DFT results

- Al2SbAs [P-4m2]: DFT-r2SCAN lowest zone-center optical phonon frequency (negative if imaginary) 86.75 cm^-1
- rhombohedral Hf6TaC7 [R-3m]: SevenNet-0 (machine-learned potential) lowest zone-center optical phonon frequency (negative if imaginary) 58.91 cm^-1
- hexagonal LiI [P63mc], (0001) plane strained biaxially by -2.25%: DFT-PBEsol lowest zone-center optical phonon frequency (negative if imaginary) 26.19 cm^-1, direction-averaged optical dielectric constant 3.333, isotropically averaged refractive index n(λ → ∞) 1.825, birefringence Δn (n_e − n_o) 0.000; vs experimental value: unstrained LiI (Fm-3m): refractive index 1.96 (at 470 nm, Eu-activated); unstrained LiI (phase not stated): electronic permittivity 3.8 (square of refractive index)
- tetragonal LaRu2Si2 [I4/mmm]: PET-OMat-S (machine-learned potential) lowest zone-center optical phonon frequency (negative if imaginary) 117.0 cm^-1
- MgSiN2 [P3m1], +0.5% biaxial strain in the (0001) plane: RPBE lowest zone-center optical phonon frequency (negative if imaginary) 210.3 cm^-1, direction-averaged optical dielectric constant 4.814, isotropically averaged refractive index n(λ → ∞) 2.194
- Cd3HgTe2Se2 [Pm]: Stillinger-Weber (force field) lowest zone-center optical phonon frequency (negative if imaginary) 49.08 cm^-1
- orthorhombic Hf3Zn [Pmm2]: DFT-PBE lowest zone-center optical phonon frequency (negative if imaginary) 54.60 cm^-1
- 1T-RhTe2 [P-3m1]: DFT-PBEsol lowest zone-center optical phonon frequency (negative if imaginary) 117.6 cm^-1